## CsFI (space group I4/mmm)
PBEsol results
lowest Γ-point phonon frequency excluding acoustic modes (imaginary reported as negative): 31.64 cm-1